Simulation summary

| crystal | space group | system | functional | result | lab value |
|---|---|---|---|---|---|
| BaLa17Sc6O36 | P1 | - | r²SCAN | density 5.56 g/cm³; energy above competing phases 70 meV/atom; cohesive energy 6.89 eV/atom; states at Fermi level 0.30 per eV per atom | - |
| PtVO4 | I41md | - | r²SCAN+U+rVV10 | density 8.34 g/cm³; energy above competing phases -24 meV/atom | - |
| ErRh3Ge7 | R-3c | - | r²SCAN | density 8.92 g/cm³; energy above competing phases 22 meV/atom; states at Fermi level 0.18 per eV per atom | - |
| Hf4C3O | Cmmm | - | r²SCAN | density 12.92 g/cm³; energy above competing phases 27 meV/atom; cohesive energy 7.93 eV/atom; states at Fermi level 0.20 per eV per atom | - |
| Rh3Zn5 | Cmmm | - | r²SCAN | density 9.86 g/cm³; energy above competing phases 3 meV/atom; cohesive energy 3.39 eV/atom; states at Fermi level 0.25 per eV per atom | - |
| Nb2MnCo3 | P63/mmc | - | r²SCAN | density 8.75 g/cm³; energy above competing phases 119 meV/atom; cohesive energy 5.12 eV/atom; states at Fermi level 1.21 per eV per atom | - |
| Ca2Ga2Se2S3 | P-3m1 | - | r²SCAN+rVV10 | density 3.64 g/cm³; energy above competing phases 35 meV/atom; cohesive energy 4.28 eV/atom | - |
| CdBe4Te5 | I-4m2 | - | r²SCAN | density 5.25 g/cm³; energy above competing phases 37 meV/atom; cohesive energy 3.21 eV/atom | - |
| Al2CO | R-3m | - | r²SCAN | density 3.44 g/cm³; energy above competing phases 85 meV/atom; cohesive energy 5.83 eV/atom | Al2CO (wurtzite type, P63mc): density = 3.09 g/cm³ (X-ray density, x-ray diffraction) |
| Sr3Ta4O12 | Im-3 | - | r²SCAN | density 7.68 g/cm³; energy above competing phases 26 meV/atom; cohesive energy 6.98 eV/atom; states at Fermi level 0.18 per eV per atom | - |
| MnCo3B4 | Pm | nonmagnetic calculation | r²SCAN | density 7.45 g/cm³; cohesive energy 5.51 eV/atom; states at Fermi level 0.689 per eV per atom | - |
| PdZn4 | I4/m | - | r²SCAN | density 8.80 g/cm³; energy above competing phases 18 meV/atom; cohesive energy 2.30 eV/atom; states at Fermi level 0.20 per eV per atom | - |
| La3Cu4Ge4 | Immm | - | r²SCAN+rVV10 | density 7.26 g/cm³; cohesive energy 4.82 eV/atom; states at Fermi level 0.377 per eV per atom | - |
| Ni5Be3 | P4/mmm | - | r²SCAN | density 7.32 g/cm³; energy above competing phases 20 meV/atom; cohesive energy 4.66 eV/atom; states at Fermi level 0.46 per eV per atom | - |
| Ti5Sb3 | P63/mcm | - | r²SCAN+rVV10 | density 6.68 g/cm³; energy above competing phases 16 meV/atom; cohesive energy 4.69 eV/atom; states at Fermi level 0.68 per eV per atom | - |
| layered LiNbO2 | - | - | r²SCAN | density 5.75 g/cm³; energy above competing phases -117 meV/atom; cohesive energy 6.02 eV/atom | - |